Calculated properties

Formula	Space group	Case	Method	Remark	Result
amorphous GaZnO_x (Ga/Zn = 1/5)	-	Zn atom (bonded to 4 O at 1.94 to 2.23 Å), no defects, quench #3	HSE06 on r²SCAN geometries	such values missed their lab check; a learned potential made the glass	C_Q(⁶⁷Zn) 22.0 MHz
cubic aluminium	Fm-3m	Re on Al's site at the 1/2⟨110⟩ 60° dislocation, dislocation with b = 1/2⟨110⟩ lying along ⟨110⟩ in the (111) slip plane, defect–image distance 8.5 Å along the line	r²SCAN on PBEsol geometries	this method missed its lab check	defect–dislocation binding energy, positive for attraction 0.08 eV